First-principles data

| compound | space group | functional | remark | formation enthalpy [eV per atom] |
|---|---|---|---|---|
| cubic Sc-Cu-Zn compound ScCu$_{2}$Zn | Pm$\bar{3}$m | OFR2 | doubtful: it includes the strain energy of another functional's geometry | -0.19 |
| cubic manganese iron silicide (Mn$_{2}$FeSi) | F$\bar{4}$3m | SevenNet-l3i5 (machine-learned potential) | - | -0.38 |
| rhombohedral Au-Sn-Bi compound AuSn$_{2}$Bi | R$\bar{3}$m | PBEsol | - | 0.00 |
| ZrSe2 | R-3m | RPA@r²SCAN | - | -1.49 |
| LiSnNO | Pmmn | PBEsol | - | -1.05 |
| monoclinic Mg$_{2}$Ge$_{2}$P$_{3}$As | C2 | PET-MAD-S 1.6 (machine-learned potential) | - | -0.39 |
| orthorhombic magnesium lanthanum oxide (MgLa$_{3}$O) | Pmmm | optB86b-vdW | - | -1.21 |
| tetragonal ZrTiCN | P4mm | optB88-vdW | - | -1.59 |